crystal & case & method & remark & E$_{v}$ of the slab's upper half relative to E$_{vac}$ [eV] & conduction band minimum of the slab's upper half relative to vacuum [eV] \\
\hline
Si(111), with one F on each top Si atom, after adsorbing 10.4 F per nm² & 1.15 nm² cell & HSE06//r2SCAN+rVV10 & a rebuilt layer, which a real surface needn't reach; r2SCAN+rVV10 missed its lab check on level shifts & -7.10 & -5.35 \\